First-principles data

formula, symmetry, system, functional, result
InPSb (Sb fraction 0.244), "F-43m, no. 216", disordered solid solution, r2SCAN+rVV10, mean In–P NN distance 2.57 Å; mean In–Sb NN distance 2.77 Å
GdLaCuO4, "I4/mmm, no. 139", disordered solid solution, r2SCAN, mean Gd–O NN distance 2.28 Å; mean La–O NN distance 2.37 Å
YTi0.875Al0.125O3, Pnma, random alloy, r2SCAN+U, mean Ti–O NN distance 2.05 Å; mean Al–O NN distance 1.95 Å
Lu0.1Bi0.9VO4, "I41/a, no. 88", disordered solid solution, r2SCAN, mean Lu–O NN distance 2.35 Å; mean Bi–O NN distance 2.45 Å
Ni2Ge0.75Fe0.25O4, "Fd-3m, no. 227", disordered solid solution, r2SCAN+U, mean Ge–O NN distance 1.78 Å; mean Fe–O NN distance 1.91 Å
CdGe(As0.625P0.375)2, "I-42d, no. 122", disordered solid solution, r2SCAN+rVV10, mean Cd–As NN distance 2.63 Å; mean Cd–P NN distance 2.56 Å; mean Ge–As NN distance 2.43 Å; mean Ge–P NN distance 2.34 Å
Y0.375Ca0.625TiO3, "Pnma, no. 62", disordered solid solution, r2SCAN+U, mean Y–O NN distance 2.43 Å; mean Ca–O NN distance 2.50 Å
La0.125Sc0.875VO4, I41/amd, random alloy, r2SCAN, mean La–O NN distance 2.45 Å; mean Sc–O NN distance 2.26 Å
Ge2.667Si0.333N4, P63/m, random alloy, r2SCAN, mean Ge–N NN distance 1.84 Å; mean Si–N NN distance 1.75 Å
Ta0.5Ho0.5B2, P6/mmm, random alloy, r2SCAN, mean Ta–B NN distance 2.52 Å; mean Ho–B NN distance 2.57 Å
WS1.727Te0.273, R3m, random alloy, r2SCAN+rVV10, mean W–S NN distance 2.41 Å; mean W–Te NN distance 2.71 Å
WTe1.767Se0.233, P63/mmc, random alloy, r2SCAN+rVV10, mean W–Te NN distance 2.72 Å; mean W–Se NN distance 2.54 Å